Simulation summary

TiPt5P in P4/mmm | DFT-LDA | near-Fermi-level density of states (DOS, window half-width ≈ 0.4 eV): 0.643 states/eV per atom